{"compound": "monoclinic MgLaSrSbO₆", "space_group": "Pc, #7", "system": "(100) slab", "method": "r²SCAN", "surface energy σ [J/m2]": 1.49}
{"compound": "rhombohedral Os₃CoSi₄", "space_group": "R3, #146", "system": "(112̄3) slab", "method": "r²SCAN", "surface energy σ [J/m2]": 2.16}